## Hf5Fe4Ga [P4/mmm]
r2SCAN meta-GGA results
density of states within about 0.2 eV of the Fermi level: 0.562 states/eV per atom
largest spin moment on one atom: 1.340 μB

## PdNiGe₂ [No. 99]
SevenNet-l3i5 (machine-learned potential) results
volume: 14.8 Å³/atom

## VPt [No. 221]
WC results
reflectance at 589 nm: 57.34 %
extinction coefficient at 589 nm: 2.819
refractive index at 193 nm: 1.306
extinction coefficient at 193 nm: 1.774

## corundum-type V₂O₃ [No. 167], external pressure of 9 GPa
DFT (PBEsol) results
magnetic moment: 0.43 μB/atom

## CsHgGaF₆ [No. 149]
GLLB-SC results
electron effective mass: 1.06 m_e

## ZnSiSe [No. 156], constrained to the ZnGeSe lattice
r2SCAN meta-GGA results
density of states within about 0.2 eV of the Fermi level: 0.313 states/eV per atom
mean Fermi velocity: 8.042 10⁵ m/s

## B4N2PSb [Cm]
PET-OMat-S (machine-learned potential) results
remark: doubtful: it includes the strain energy of another functional's geometry
formation energy: 0.04 eV/atom

## CoAu₂Al₂ [No. 139]
EAM (force field) results
remark: without LO-TO splitting
highest zone-center phonon: 246 cm-1

## Au₁₅AgSn₄ [No. 123], constrained to the Pd₁₅AgSn₄ lattice
DFT (PBEsol) results
bulk modulus: 300 GPa

## Sc₅BiSe₄ [No. 71], biaxial ε∥ = -1%, (001) plane
HSE06 hybrid DFT results
computed band gap: 0.00 eV

## TaHf₂S₂Se₄ [No. 8]
DFT-LDA results
volume: 21.3 Å³/atom

## Ta3Zn [Pm-3n]
OFR2 results
volume: 16.8 Å³/atom

## AlGa₃S₄Cl₄ [No. 8]
rVV10 results
lowest optical phonon at the zone centre (negative if imaginary): 60.32 cm⁻¹

## K₂BaMnV₂O₈ [No. 164]
HSE12 results
computed band gap: 4.49 eV

## PtMo₂Se₂Te₄ [No. 187], biaxial ε∥ = -1%, (0001) plane
DFT-LDA results
density of states within about 0.2 eV of the Fermi level: 0.379 states/eV per atom

## La₃CoAlS₇ [No. 173], FM
DFT (PBEsol) results
magnetic moment: 0.08 μB/atom